Computed values

Within ωB97M-V//r2SCAN+rVV10, (cyclopentadienyl)tris(dimethylamido)hafnium adsorbed on a full inhibitor layer of pivalic acid (bound by tBuCOOH + OH* → C5H9O2* + H2O; 2.8 per nm²) on amorphous SiO2 with 4.1 OH per nm² (1.45 nm² cell) (remark: not checked against measurements; one patch of a glass that a learned potential made; the slab has a lower form) is found to have a molecular adsorption energy (negative if bound) of -1.07 eV.